Relaxed structures from a DFT study of these cases:
- H2 adsorbed on Cu2O(100) with 5.6 bridging OH per nm² (a model of copper's native oxide), carrying the product of O-H* + WF6 → O-WF5* + HF
- the reaction WF5* + H2 → WHF4* + HF on Cu2O(100) with 5.6 bridging OH per nm² (a model of copper's native oxide), carrying the product of O-H* + WF6 → O-WF5* + HF

They can include metastable forms and reference structures, such as a clean host or a free molecule. Learned potentials proposed many of the starting structures, and made any amorphous part.

A slab (Cu64F5H15O40W), relaxed in r2SCAN+rVV10 with the first 56 atoms held:
125
Lattice="11.9648 0 0 0 11.9648 0 0 0 27.5" pbc="T T F"
H 2.984 0.804 6.008
H 8.967 0.816 6.012
H 5.975 3.802 6.002
H 11.955 3.81 6.005
H 2.991 6.791 6.003
H 8.97 6.787 6
H -0.001 9.783 6.015
H 5.982 9.79 6.003
O 5.976 2.989 6.521
O 11.957 2.994 6.521
O 2.989 5.976 6.522
O 8.971 5.975 6.521
O 5.98 8.975 6.521
O 11.962 8.967 6.53
O 2.984 11.954 6.526
O 8.966 11.963 6.525
Cu 1.565 0.014 7.71
Cu 4.402 0.014 7.711
Cu 7.549 0.019 7.712
Cu 10.384 0.017 7.71
Cu 1.411 3.013 7.706
Cu 4.558 3.011 7.706
Cu 7.394 3.013 7.707
Cu 10.54 3.014 7.707
Cu 1.57 6.001 7.706
Cu 4.406 5.999 7.708
Cu 7.552 5.999 7.706
Cu 10.388 6.001 7.708
Cu 1.416 8.988 7.714
Cu 4.563 8.997 7.706
Cu 7.397 8.995 7.708
Cu 10.542 8.988 7.713
O 5.975 0.001 8.656
O 2.984 2.988 8.651
O 8.967 2.99 8.653
O 5.98 5.982 8.652
O 11.962 5.983 8.652
O 2.992 8.972 8.655
O 8.968 8.971 8.656
O 11.957 11.963 8.655
Cu 2.983 1.487 9.714
Cu 5.978 1.505 9.71
Cu 8.969 1.488 9.714
Cu 11.958 1.503 9.708
Cu 2.985 4.491 9.708
Cu 5.98 4.481 9.716
Cu 8.97 4.493 9.71
Cu 11.96 4.482 9.714
Cu 2.989 7.469 9.715
Cu 5.978 7.486 9.708
Cu 8.969 7.469 9.718
Cu 11.961 7.485 9.71
Cu 2.986 10.476 9.71
Cu 5.977 10.464 9.718
Cu 8.969 10.476 9.71
Cu 11.958 10.46 9.715
O 5.973 2.989 10.792
O 11.946 2.99 10.79
O 3.003 5.977 10.789
O 8.96 5.978 10.791
O 5.977 8.971 10.789
O 11.96 8.97 10.792
O 2.999 11.962 10.786
O 8.954 11.962 10.79
Cu 1.497 11.961 11.841
Cu 10.461 11.962 11.847
Cu 1.475 3.006 11.867
Cu 4.477 3.002 11.86
Cu 7.454 2.978 11.879
Cu 10.448 2.987 11.864
Cu 1.508 5.983 11.856
Cu 4.488 5.975 11.874
Cu 7.478 5.968 11.88
Cu 10.453 5.98 11.867
Cu 1.491 8.957 11.865
Cu 4.487 8.957 11.863
Cu 7.461 8.974 11.874
Cu 10.463 8.968 11.863
Cu 4.465 11.956 11.895
Cu 7.474 11.959 11.883
O 2.98 2.977 12.931
O 8.951 2.978 12.937
O 0.005 5.99 12.908
O 5.983 5.966 12.947
O 2.995 8.993 12.931
O 8.963 8.975 12.928
O 5.972 11.949 12.944
O 0.005 11.962 12.901
Cu 2.906 1.304 13.728
Cu 2.887 10.651 13.749
Cu 11.923 1.59 13.83
Cu 11.939 10.376 13.841
Cu 9.064 1.417 13.894
Cu 5.888 1.539 13.906
Cu 5.89 4.402 13.903
Cu 11.957 4.435 13.877
Cu 2.966 4.552 13.881
Cu 8.946 4.552 13.882
Cu 2.951 7.416 13.873
Cu 8.951 7.406 13.879
Cu 0.006 7.54 13.886
Cu 5.923 7.538 13.89
Cu 5.905 10.389 13.899
Cu 9.073 10.532 13.889
O 11.844 3.001 15.017
O 2.859 5.986 15.039
O 8.859 5.982 15.042
O 11.863 8.97 15.034
O 2.721 0.002 15.062
O 5.9 2.966 15.059
O 5.767 8.963 15.051
O 9.101 11.954 15.054
H 9.908 11.96 15.587
H 0.602 2.958 15.658
H 5.143 2.955 15.655
H 3.601 6.013 15.655
H 9.607 5.977 15.65
H 0.622 9.012 15.673
H 6.478 8.977 15.703
F 0.306 0.051 16.179
F 2.061 1.916 16.746
W 2.098 0.033 16.776
F 2.001 10.127 16.825
F 3.793 0.038 17.513
F 1.399 0.089 18.513

A slab (Cu64F5H17O40W), relaxed in r2SCAN+rVV10 with the first 56 atoms held:
127
Lattice="11.9648 0 0 0 11.9648 0 0 0 27.5" pbc="T T F"
H 2.984 0.804 6.008
H 8.967 0.816 6.012
H 5.975 3.802 6.002
H 11.955 3.81 6.005
H 2.991 6.791 6.003
H 8.97 6.787 6
H -0.001 9.783 6.015
H 5.982 9.79 6.003
O 5.976 2.989 6.521
O 11.957 2.994 6.521
O 2.989 5.976 6.522
O 8.971 5.975 6.521
O 5.98 8.975 6.521
O 11.962 8.967 6.53
O 2.984 11.954 6.526
O 8.966 11.963 6.525
Cu 1.565 0.014 7.71
Cu 4.402 0.014 7.711
Cu 7.549 0.019 7.712
Cu 10.384 0.017 7.71
Cu 1.411 3.013 7.706
Cu 4.558 3.011 7.706
Cu 7.394 3.013 7.707
Cu 10.54 3.014 7.707
Cu 1.57 6.001 7.706
Cu 4.406 5.999 7.708
Cu 7.552 5.999 7.706
Cu 10.388 6.001 7.708
Cu 1.416 8.988 7.714
Cu 4.563 8.997 7.706
Cu 7.397 8.995 7.708
Cu 10.542 8.988 7.713
O 5.975 0.001 8.656
O 2.984 2.988 8.651
O 8.967 2.99 8.653
O 5.98 5.982 8.652
O 11.962 5.983 8.652
O 2.992 8.972 8.655
O 8.968 8.971 8.656
O 11.957 11.963 8.655
Cu 2.983 1.487 9.714
Cu 5.978 1.505 9.71
Cu 8.969 1.488 9.714
Cu 11.958 1.503 9.708
Cu 2.985 4.491 9.708
Cu 5.98 4.481 9.716
Cu 8.97 4.493 9.71
Cu 11.96 4.482 9.714
Cu 2.989 7.469 9.715
Cu 5.978 7.486 9.708
Cu 8.969 7.469 9.718
Cu 11.961 7.485 9.71
Cu 2.986 10.476 9.71
Cu 5.977 10.464 9.718
Cu 8.969 10.476 9.71
Cu 11.958 10.46 9.715
O 5.963 2.989 10.789
O 11.936 2.989 10.786
O 2.993 5.976 10.788
O 8.919 5.978 10.792
O 0.005 8.973 10.789
O 5.987 8.97 10.788
O 2.996 11.962 10.792
O 9.015 11.962 10.791
Cu 4.463 3.014 11.849
Cu 1.488 5.982 11.842
Cu 10.423 5.997 11.849
Cu 4.497 11.932 11.847
Cu 1.537 0.013 11.905
Cu 10.51 0.007 11.87
Cu 1.455 2.996 11.873
Cu 7.451 2.979 11.863
Cu 10.432 2.987 11.853
Cu 4.457 5.956 11.902
Cu 7.442 5.956 11.893
Cu 4.499 8.915 11.861
Cu 1.496 8.951 11.866
Cu 7.474 8.962 11.868
Cu 10.477 8.97 11.864
Cu 7.518 11.935 11.854
O 2.967 2.987 12.916
O 8.937 2.989 12.929
O 11.942 6.017 12.882
O 3.002 8.909 12.92
O 8.977 8.964 12.924
O 6.004 11.885 12.893
O 0.038 0.04 12.952
O 5.951 5.937 12.972
Cu 3.197 1.343 13.729
Cu 3.123 10.494 13.835
Cu 8.983 1.421 13.886
Cu 6.028 1.478 13.857
Cu 11.761 1.618 13.876
Cu 5.966 4.377 13.933
Cu 2.854 4.528 13.91
Cu 11.789 4.469 13.851
Cu 8.918 4.556 13.889
Cu 2.87 7.364 13.902
Cu 8.942 7.408 13.893
Cu 5.963 7.501 13.922
Cu 11.931 7.564 13.87
Cu 5.994 10.339 13.883
Cu 11.93 10.421 13.882
Cu 9.016 10.52 13.89
O 6.121 2.901 15.006
O 11.566 3.063 15.005
O 2.61 5.951 15.049
O 11.846 8.987 15.027
O 3.235 11.928 14.969
O 8.96 11.95 15.043
O 8.826 5.985 15.054
O 5.882 8.937 15.069
H 9.723 0.003 15.635
H 0.35 3.038 15.626
H 0.66 9.01 15.608
H 5.49 2.794 15.732
H 9.562 5.969 15.677
H 6.613 8.942 15.698
H 3.213 5.955 15.801
F 0.851 0.357 15.981
F 2.087 2.71 16.153
F 2.392 9.238 16.286
W 2.63 0.852 16.466
H 2.627 10.084 16.689
F 4.348 1.537 16.847
H 3.005 11.283 17.234
F 2.003 1.124 18.203

A slab (Cu64F5H17O40W), relaxed in r2SCAN+rVV10 with the first 56 atoms held:
127
Lattice="11.9648 0 0 0 11.9648 0 0 0 27.5" pbc="T T F"
H 2.984 0.804 6.008
H 8.967 0.816 6.012
H 5.975 3.802 6.002
H 11.955 3.81 6.005
H 2.991 6.791 6.003
H 8.97 6.787 6
H -0.001 9.783 6.015
H 5.982 9.79 6.003
O 5.976 2.989 6.521
O 11.957 2.994 6.521
O 2.989 5.976 6.522
O 8.971 5.975 6.521
O 5.98 8.975 6.521
O 11.962 8.967 6.53
O 2.984 11.954 6.526
O 8.966 11.963 6.525
Cu 1.565 0.014 7.71
Cu 4.402 0.014 7.711
Cu 7.549 0.019 7.712
Cu 10.384 0.017 7.71
Cu 1.411 3.013 7.706
Cu 4.558 3.011 7.706
Cu 7.394 3.013 7.707
Cu 10.54 3.014 7.707
Cu 1.57 6.001 7.706
Cu 4.406 5.999 7.708
Cu 7.552 5.999 7.706
Cu 10.388 6.001 7.708
Cu 1.416 8.988 7.714
Cu 4.563 8.997 7.706
Cu 7.397 8.995 7.708
Cu 10.542 8.988 7.713
O 5.975 0.001 8.656
O 2.984 2.988 8.651
O 8.967 2.99 8.653
O 5.98 5.982 8.652
O 11.962 5.983 8.652
O 2.992 8.972 8.655
O 8.968 8.971 8.656
O 11.957 11.963 8.655
Cu 2.983 1.487 9.714
Cu 5.978 1.505 9.71
Cu 8.969 1.488 9.714
Cu 11.958 1.503 9.708
Cu 2.985 4.491 9.708
Cu 5.98 4.481 9.716
Cu 8.97 4.493 9.71
Cu 11.96 4.482 9.714
Cu 2.989 7.469 9.715
Cu 5.978 7.486 9.708
Cu 8.969 7.469 9.718
Cu 11.961 7.485 9.71
Cu 2.986 10.476 9.71
Cu 5.977 10.464 9.718
Cu 8.969 10.476 9.71
Cu 11.958 10.46 9.715
O 5.973 2.989 10.793
O 11.942 2.99 10.79
O 3 5.977 10.789
O 8.967 5.978 10.791
O 5.975 8.972 10.789
O 11.956 8.97 10.793
O 3.004 11.962 10.786
O 8.958 11.962 10.79
Cu 1.502 11.96 11.84
Cu 10.465 11.961 11.847
Cu 1.471 3.006 11.865
Cu 4.475 3.001 11.859
Cu 7.455 2.975 11.881
Cu 10.447 2.987 11.867
Cu 1.507 5.982 11.861
Cu 4.49 5.974 11.868
Cu 7.481 5.968 11.872
Cu 10.455 5.98 11.873
Cu 1.487 8.954 11.865
Cu 4.483 8.954 11.861
Cu 7.459 8.975 11.875
Cu 10.46 8.966 11.866
Cu 4.47 11.957 11.894
Cu 7.479 11.96 11.883
O 2.977 2.975 12.928
O 8.951 2.977 12.941
O 0.005 5.989 12.915
O 5.986 5.964 12.938
O 2.99 8.988 12.931
O 8.961 8.973 12.93
O 0.01 11.96 12.901
O 5.978 11.951 12.945
Cu 2.917 1.3 13.725
Cu 2.895 10.647 13.747
Cu 11.928 1.589 13.83
Cu 11.944 10.375 13.841
Cu 9.075 1.416 13.896
Cu 5.88 1.539 13.909
Cu 5.89 4.392 13.885
Cu 11.962 4.434 13.882
Cu 2.988 4.549 13.88
Cu 8.915 4.551 13.884
Cu 2.975 7.411 13.875
Cu 8.92 7.404 13.881
Cu 0.01 7.54 13.891
Cu 5.913 7.546 13.87
Cu 5.891 10.393 13.9
Cu 9.084 10.529 13.891
O 11.852 2.999 15.019
O 2.917 5.981 15.042
O 8.798 5.98 15.044
O 5.737 8.963 15.042
O 11.87 8.971 15.036
O 5.889 2.968 15.058
O 2.729 11.963 15.061
O 9.121 11.951 15.054
H 5.124 2.967 15.646
H 3.684 6.004 15.628
H 9.931 11.957 15.582
H 0.611 2.955 15.657
H 9.533 5.974 15.669
H 0.63 9.012 15.674
H 6.437 8.97 15.706
F 0.317 0.052 16.183
H 5.922 5.756 16.451
F 2.076 1.914 16.743
W 2.11 0.032 16.776
F 2.012 10.126 16.829
H 5.532 6.031 17.026
F 3.807 0.032 17.51
F 1.414 0.092 18.515

A slab (Cu64F5H17O40W), relaxed in r2SCAN+rVV10 with the first 56 atoms held:
127
Lattice="11.9648 0 0 0 11.9648 0 0 0 27.5" pbc="T T F"
H 2.984 0.804 6.008
H 8.967 0.816 6.012
H 5.975 3.802 6.002
H 11.955 3.81 6.005
H 2.991 6.791 6.003
H 8.97 6.787 6
H -0.001 9.783 6.015
H 5.982 9.79 6.003
O 5.976 2.989 6.521
O 11.957 2.994 6.521
O 2.989 5.976 6.522
O 8.971 5.975 6.521
O 5.98 8.975 6.521
O 11.962 8.967 6.53
O 2.984 11.954 6.526
O 8.966 11.963 6.525
Cu 1.565 0.014 7.71
Cu 4.402 0.014 7.711
Cu 7.549 0.019 7.712
Cu 10.384 0.017 7.71
Cu 1.411 3.013 7.706
Cu 4.558 3.011 7.706
Cu 7.394 3.013 7.707
Cu 10.54 3.014 7.707
Cu 1.57 6.001 7.706
Cu 4.406 5.999 7.708
Cu 7.552 5.999 7.706
Cu 10.388 6.001 7.708
Cu 1.416 8.988 7.714
Cu 4.563 8.997 7.706
Cu 7.397 8.995 7.708
Cu 10.542 8.988 7.713
O 5.975 0.001 8.656
O 2.984 2.988 8.651
O 8.967 2.99 8.653
O 5.98 5.982 8.652
O 11.962 5.983 8.652
O 2.992 8.972 8.655
O 8.968 8.971 8.656
O 11.957 11.963 8.655
Cu 2.983 1.487 9.714
Cu 5.978 1.505 9.71
Cu 8.969 1.488 9.714
Cu 11.958 1.503 9.708
Cu 2.985 4.491 9.708
Cu 5.98 4.481 9.716
Cu 8.97 4.493 9.71
Cu 11.96 4.482 9.714
Cu 2.989 7.469 9.715
Cu 5.978 7.486 9.708
Cu 8.969 7.469 9.718
Cu 11.961 7.485 9.71
Cu 2.986 10.476 9.71
Cu 5.977 10.464 9.718
Cu 8.969 10.476 9.71
Cu 11.958 10.46 9.715
O 5.97 2.989 10.792
O 11.942 2.99 10.79
O 2.997 5.977 10.789
O 8.954 5.978 10.792
O 0.001 8.97 10.792
O 5.98 8.971 10.789
O 3.005 11.962 10.787
O 8.958 11.962 10.791
Cu 1.505 11.962 11.843
Cu 10.466 11.961 11.846
Cu 1.47 3.004 11.867
Cu 4.472 3.003 11.858
Cu 7.452 2.978 11.878
Cu 10.444 2.986 11.866
Cu 1.499 5.982 11.854
Cu 4.48 5.973 11.876
Cu 7.47 5.964 11.879
Cu 10.448 5.981 11.867
Cu 1.497 8.956 11.865
Cu 4.494 8.954 11.867
Cu 7.467 8.974 11.87
Cu 10.468 8.968 11.863
Cu 4.472 11.955 11.893
Cu 7.48 11.962 11.885
O 2.976 2.971 12.93
O 8.946 2.974 12.938
O 5.974 5.962 12.947
O 11.963 5.991 12.909
O 3.001 8.989 12.934
O 8.967 8.976 12.927
O 0.011 11.963 12.901
O 5.977 11.95 12.947
Cu 2.94 1.293 13.727
Cu 11.919 1.59 13.832
Cu 11.94 10.38 13.843
Cu 2.893 10.645 13.753
Cu 9.067 1.414 13.895
Cu 5.861 1.538 13.91
Cu 5.869 4.401 13.906
Cu 11.951 4.435 13.877
Cu 2.939 4.543 13.884
Cu 8.939 4.548 13.881
Cu 2.92 7.413 13.873
Cu 8.951 7.406 13.878
Cu 5.947 7.536 13.888
Cu 11.961 7.543 13.886
Cu 5.941 10.388 13.899
Cu 9.074 10.532 13.891
O 11.837 3.002 15.018
O 2.788 5.98 15.029
O 8.848 5.979 15.039
O 11.854 8.973 15.035
O 5.864 2.965 15.062
O 5.835 8.962 15.055
O 2.738 11.96 15.066
O 9.107 11.952 15.057
H 9.915 11.958 15.588
H 0.597 2.96 15.657
H 5.103 2.96 15.653
H 3.487 6.023 15.692
H 9.59 5.969 15.656
H 0.61 9.011 15.677
H 6.572 8.97 15.677
F 0.317 0.069 16.175
F 2.088 1.923 16.738
W 2.108 0.039 16.778
H 4.264 7.939 16.802
F 1.991 10.134 16.834
H 3.903 7.624 17.373
F 3.8 0.03 17.521
F 1.401 0.111 18.511

A slab (Cu64F5H15O40W), relaxed in r2SCAN+rVV10 with the first 56 atoms held:
125
Lattice="11.9648 0 0 0 11.9648 0 0 0 27.5" pbc="T T F"
H 2.984 0.804 6.008
H 8.967 0.816 6.012
H 5.975 3.802 6.002
H 11.955 3.81 6.005
H 2.991 6.791 6.003
H 8.97 6.787 6
H -0.001 9.783 6.015
H 5.982 9.79 6.003
O 5.976 2.989 6.521
O 11.957 2.994 6.521
O 2.989 5.976 6.522
O 8.971 5.975 6.521
O 5.98 8.975 6.521
O 11.962 8.967 6.53
O 2.984 11.954 6.526
O 8.966 11.963 6.525
Cu 1.565 0.014 7.71
Cu 4.402 0.014 7.711
Cu 7.549 0.019 7.712
Cu 10.384 0.017 7.71
Cu 1.411 3.013 7.706
Cu 4.558 3.011 7.706
Cu 7.394 3.013 7.707
Cu 10.54 3.014 7.707
Cu 1.57 6.001 7.706
Cu 4.406 5.999 7.708
Cu 7.552 5.999 7.706
Cu 10.388 6.001 7.708
Cu 1.416 8.988 7.714
Cu 4.563 8.997 7.706
Cu 7.397 8.995 7.708
Cu 10.542 8.988 7.713
O 5.975 0.001 8.656
O 2.984 2.988 8.651
O 8.967 2.99 8.653
O 5.98 5.982 8.652
O 11.962 5.983 8.652
O 2.992 8.972 8.655
O 8.968 8.971 8.656
O 11.957 11.963 8.655
Cu 2.983 1.487 9.714
Cu 5.978 1.505 9.71
Cu 8.969 1.488 9.714
Cu 11.958 1.503 9.708
Cu 2.985 4.491 9.708
Cu 5.98 4.481 9.716
Cu 8.97 4.493 9.71
Cu 11.96 4.482 9.714
Cu 2.989 7.469 9.715
Cu 5.978 7.486 9.708
Cu 8.969 7.469 9.718
Cu 11.961 7.485 9.71
Cu 2.986 10.476 9.71
Cu 5.977 10.464 9.718
Cu 8.969 10.476 9.71
Cu 11.958 10.46 9.715
O 5.973 2.989 10.792
O 11.943 2.99 10.789
O 3.004 5.977 10.79
O 8.96 5.978 10.791
O 5.973 8.972 10.79
O 11.946 8.97 10.791
O 3.009 11.962 10.786
O 8.962 11.962 10.79
Cu 1.507 11.958 11.84
Cu 10.469 11.961 11.847
Cu 1.473 3.005 11.864
Cu 4.475 3.002 11.858
Cu 7.454 2.977 11.88
Cu 10.448 2.985 11.868
Cu 1.507 5.98 11.857
Cu 4.49 5.974 11.875
Cu 7.48 5.969 11.883
Cu 10.453 5.979 11.868
Cu 1.478 8.952 11.86
Cu 4.477 8.952 11.856
Cu 7.454 8.976 11.877
Cu 10.451 8.969 11.868
Cu 4.48 11.957 11.889
Cu 7.485 11.958 11.885
O 2.978 2.976 12.928
O 8.949 2.974 12.939
O 0.004 5.986 12.909
O 5.985 5.969 12.95
O 2.983 8.977 12.923
O 8.952 8.98 12.935
O 5.984 11.948 12.947
O 0.014 11.958 12.9
Cu 2.927 1.296 13.718
Cu 2.905 10.637 13.742
Cu 11.938 1.585 13.832
Cu 11.946 10.372 13.84
Cu 9.081 1.417 13.898
Cu 5.867 1.539 13.904
Cu 0.004 4.431 13.879
Cu 5.872 4.404 13.903
Cu 8.947 4.549 13.881
Cu 2.956 4.55 13.881
Cu 2.943 7.404 13.874
Cu 8.953 7.409 13.881
Cu 0.001 7.538 13.886
Cu 5.874 7.54 13.892
Cu 5.858 10.39 13.897
Cu 9.086 10.535 13.895
O 11.869 2.997 15.019
O 2.843 5.979 15.046
O 8.862 5.981 15.039
O 5.669 8.967 15.046
O 11.861 8.967 15.034
O 5.86 2.966 15.057
O 2.744 11.956 15.052
O 9.129 11.956 15.06
H 5.091 2.957 15.638
H 9.609 5.974 15.648
H 9.94 11.96 15.585
H 0.632 2.955 15.654
H 3.583 6.005 15.664
H 0.621 9.006 15.673
H 6.346 8.982 15.732
F 0.336 0.054 16.179
F 2.113 1.902 16.745
W 2.13 0.019 16.769
F 2.016 10.113 16.812
F 3.828 0 17.501
F 1.436 0.079 18.509

A slab (Cu64F4H16O40W), relaxed in r2SCAN+rVV10 with the first 56 atoms held:
125
Lattice="11.9648 0 0 0 11.9648 0 0 0 27.5" pbc="T T F"
H 2.984 0.804 6.008
H 8.967 0.816 6.012
H 5.975 3.802 6.002
H 11.955 3.81 6.005
H 2.991 6.791 6.003
H 8.97 6.787 6
H -0.001 9.783 6.015
H 5.982 9.79 6.003
O 5.976 2.989 6.521
O 11.957 2.994 6.521
O 2.989 5.976 6.522
O 8.971 5.975 6.521
O 5.98 8.975 6.521
O 11.962 8.967 6.53
O 2.984 11.954 6.526
O 8.966 11.963 6.525
Cu 1.565 0.014 7.71
Cu 4.402 0.014 7.711
Cu 7.549 0.019 7.712
Cu 10.384 0.017 7.71
Cu 1.411 3.013 7.706
Cu 4.558 3.011 7.706
Cu 7.394 3.013 7.707
Cu 10.54 3.014 7.707
Cu 1.57 6.001 7.706
Cu 4.406 5.999 7.708
Cu 7.552 5.999 7.706
Cu 10.388 6.001 7.708
Cu 1.416 8.988 7.714
Cu 4.563 8.997 7.706
Cu 7.397 8.995 7.708
Cu 10.542 8.988 7.713
O 5.975 0.001 8.656
O 2.984 2.988 8.651
O 8.967 2.99 8.653
O 5.98 5.982 8.652
O 11.962 5.983 8.652
O 2.992 8.972 8.655
O 8.968 8.971 8.656
O 11.957 11.963 8.655
Cu 2.983 1.487 9.714
Cu 5.978 1.505 9.71
Cu 8.969 1.488 9.714
Cu 11.958 1.503 9.708
Cu 2.985 4.491 9.708
Cu 5.98 4.481 9.716
Cu 8.97 4.493 9.71
Cu 11.96 4.482 9.714
Cu 2.989 7.469 9.715
Cu 5.978 7.486 9.708
Cu 8.969 7.469 9.718
Cu 11.961 7.485 9.71
Cu 2.986 10.476 9.71
Cu 5.977 10.464 9.718
Cu 8.969 10.476 9.71
Cu 11.958 10.46 9.715
O 5.942 2.988 10.79
O 11.956 2.989 10.787
O 2.994 5.975 10.787
O 8.944 5.978 10.791
O 5.979 8.972 10.79
O 11.963 8.973 10.79
O 2.994 11.962 10.794
O 9.01 11.962 10.793
Cu 7.447 2.98 11.845
Cu 10.445 2.988 11.842
Cu 1.543 -0.001 11.912
Cu 10.508 0.001 11.872
Cu 1.462 2.994 11.892
Cu 4.454 3.002 11.874
Cu 1.501 5.973 11.854
Cu 4.468 5.964 11.883
Cu 7.46 5.969 11.88
Cu 10.442 5.986 11.856
Cu 1.484 8.944 11.869
Cu 4.491 8.919 11.864
Cu 7.471 8.963 11.867
Cu 10.473 8.97 11.867
Cu 4.481 11.938 11.864
Cu 7.507 11.939 11.854
O 8.942 2.987 12.902
O 5.962 5.968 12.949
O 11.96 6.004 12.896
O 2.99 8.915 12.925
O 8.973 8.963 12.925
O 5.991 11.893 12.899
O 0.042 0.019 12.953
O 2.963 2.966 12.958
Cu 3.126 1.308 13.756
Cu 6.041 1.5 13.842
Cu 3.103 10.502 13.835
Cu 8.976 1.418 13.859
Cu 11.793 1.616 13.852
Cu 5.994 4.398 13.895
Cu 11.823 4.447 13.856
Cu 2.924 4.54 13.909
Cu 8.925 4.556 13.864
Cu 2.936 7.36 13.901
Cu 8.947 7.397 13.883
Cu 5.965 7.527 13.91
Cu 11.93 7.555 13.874
Cu 5.984 10.343 13.883
Cu 11.943 10.398 13.881
Cu 9.005 10.528 13.879
O 6.158 2.932 14.98
O 11.608 3.039 15.012
O 8.84 5.975 15.046
O 11.826 8.972 15.048
O 3.212 11.899 15.018
O 8.943 11.958 15.032
O 2.792 5.957 15.083
O 5.872 8.948 15.081
H 9.712 0.015 15.616
H 9.593 5.954 15.649
H 5.504 2.846 15.687
H 0.37 3.023 15.656
H 3.516 5.951 15.721
H 0.59 8.966 15.679
H 6.622 8.954 15.688
F 0.913 0.19 16.039
F 2.025 2.657 16.439
W 2.625 0.824 16.506
F 4.26 1.73 16.724
H 3.535 11.586 17.299
F 1.894 0.814 18.225

A slab (Cu64F4H16O40W), relaxed in r2SCAN+rVV10 with the first 56 atoms held:
125
Lattice="11.9648 0 0 0 11.9648 0 0 0 27.5" pbc="T T F"
H 2.984 0.804 6.008
H 8.967 0.816 6.012
H 5.975 3.802 6.002
H 11.955 3.81 6.005
H 2.991 6.791 6.003
H 8.97 6.787 6
H -0.001 9.783 6.015
H 5.982 9.79 6.003
O 5.976 2.989 6.521
O 11.957 2.994 6.521
O 2.989 5.976 6.522
O 8.971 5.975 6.521
O 5.98 8.975 6.521
O 11.962 8.967 6.53
O 2.984 11.954 6.526
O 8.966 11.963 6.525
Cu 1.565 0.014 7.71
Cu 4.402 0.014 7.711
Cu 7.549 0.019 7.712
Cu 10.384 0.017 7.71
Cu 1.411 3.013 7.706
Cu 4.558 3.011 7.706
Cu 7.394 3.013 7.707
Cu 10.54 3.014 7.707
Cu 1.57 6.001 7.706
Cu 4.406 5.999 7.708
Cu 7.552 5.999 7.706
Cu 10.388 6.001 7.708
Cu 1.416 8.988 7.714
Cu 4.563 8.997 7.706
Cu 7.397 8.995 7.708
Cu 10.542 8.988 7.713
O 5.975 0.001 8.656
O 2.984 2.988 8.651
O 8.967 2.99 8.653
O 5.98 5.982 8.652
O 11.962 5.983 8.652
O 2.992 8.972 8.655
O 8.968 8.971 8.656
O 11.957 11.963 8.655
Cu 2.983 1.487 9.714
Cu 5.978 1.505 9.71
Cu 8.969 1.488 9.714
Cu 11.958 1.503 9.708
Cu 2.985 4.491 9.708
Cu 5.98 4.481 9.716
Cu 8.97 4.493 9.71
Cu 11.96 4.482 9.714
Cu 2.989 7.469 9.715
Cu 5.978 7.486 9.708
Cu 8.969 7.469 9.718
Cu 11.961 7.485 9.71
Cu 2.986 10.476 9.71
Cu 5.977 10.464 9.718
Cu 8.969 10.476 9.71
Cu 11.958 10.46 9.715
O 5.977 2.989 10.791
O 11.935 2.989 10.787
O 2.984 5.977 10.792
O 8.974 5.978 10.795
O 0.002 8.971 10.792
O 5.98 8.971 10.79
O 2.986 11.962 10.786
O 8.97 11.962 10.79
Cu 4.474 3.018 11.85
Cu 1.502 -0.001 11.865
Cu 1.462 3.02 11.857
Cu 7.464 2.986 11.87
Cu 10.441 2.992 11.859
Cu 1.496 5.988 11.874
Cu 4.476 5.971 11.871
Cu 7.484 5.965 11.877
Cu 10.459 5.99 11.885
Cu 1.494 8.945 11.864
Cu 4.488 8.941 11.861
Cu 7.47 8.958 11.868
Cu 10.478 8.961 11.869
Cu 7.476 11.946 11.861
Cu 10.46 11.949 11.869
Cu 4.47 11.95 11.868
O 2.968 3.017 12.908
O 8.955 2.992 12.938
O 0.002 6.009 12.944
O 5.979 5.959 12.933
O 2.994 8.963 12.931
O 8.976 8.957 12.923
O 0.005 11.938 12.925
O 5.973 11.914 12.92
Cu 3.006 1.335 13.684
Cu 2.974 10.606 13.765
Cu 8.928 1.416 13.877
Cu 5.95 1.519 13.866
Cu 11.879 1.551 13.856
Cu 5.919 4.399 13.901
Cu 11.917 4.435 13.885
Cu 2.962 4.568 13.893
Cu 8.939 4.563 13.89
Cu 2.961 7.395 13.892
Cu 8.95 7.4 13.891
Cu 5.915 7.521 13.891
Cu 0.043 7.566 13.918
Cu 0.02 10.388 13.903
Cu 5.916 10.359 13.888
Cu 8.947 10.518 13.879
O 2.945 0.01 15.009
O 5.997 2.945 15.016
O 11.744 2.983 14.997
O 8.831 11.945 15.031
O 2.861 5.981 15.075
O 8.85 5.985 15.063
O 5.758 8.944 15.055
O 11.958 8.988 15.094
H 0.448 2.908 15.691
H 5.287 2.861 15.668
H 3.611 5.989 15.683
H 9.601 5.975 15.667
H 0.758 9.014 15.684
H 6.465 8.954 15.71
H 9.558 11.959 15.664
F 3.929 1.891 16.706
W 2.891 0.302 16.801
F 1.488 1.601 16.799
F 2.206 10.539 16.94
H 4.507 11.729 16.978
F 2.803 0.272 18.665
